First-principles data

interstitial carbon in the asymmetric Σ75 52.2° grain boundary (3 -4 0)/(2 -11 10) of body-centred cubic molybdenum, MLIP stability rank 1/140 (rank 1 most stable), solute coverage 0.67 atoms/nm² / PBEsol (remark: not checked against measurements) / segregation energy from its most stable site in bulk Mo (negative if bound) -2.42 eV